First-principles data

| crystal | theory | logarithmic volume derivative of the magnetic moment | hydrostatic bulk modulus [GPa] |
|---|---|---|---|
| Mn6Ni16Si7 G-phase | r²SCAN | 0.67 | 180 |